1. (110) tetragonal Ru2ZnGe surface (P4/mmm, #123), 6.3 Å film: DFT-PBEsol work function Φ 4.79 eV
2. (010) monoclinic ZrTiSi2 surface (P21/m, #11), 7.4 Å film: DFT-r2SCAN work function Φ 3.72 eV
3. (100) orthorhombic YNiSi3 surface (Cmmm, #65), 3.9 Å film: DFT-PBE work function Φ 4.34 eV
4. (110) cubic ZrOs surface (Pm-3m, #221), 9.3 Å film: DFT-r2SCAN work function Φ 4.42 eV
5. MoReSe2S2, freestanding sheet: DFT-PBE work function Φ 4.35 eV
6. Ta2NbSi6 (C222), (001) surface, 19.8 Å film: rev-vdW-DF2 work function Φ 4.56 eV
7. HfNCl, Nb substituting for Hf in a sheet, 1 in 8: DFT-PBEsol (remark: doubtful) work function Φ 4.50 eV
8. L10 NiFe (P4/mmm), (110) surface, 8.7 Å film: DFT (LDA) work function Φ 4.97 eV
9. GeC5 (P3m1), (11-20) surface, 4.1 Å film: DFT (LDA) work function Φ 5.08 eV
10. Sn, thin film exposing the (111) face, about 8 Å thick: DFT-PBE work function Φ 3.90 eV
11. (001) cubic Co surface (Fd-3m, #227), 4.3 Å film: DFT-PBEsol work function Φ 4.36 eV; vs experiment: Co (phase not stated): work function 5 eV (typical literature value)
12. (11-20) trigonal NbSi2C3 surface (P3m1, #156), 4.7 Å film: DFT-r2SCAN work function Φ 4.39 eV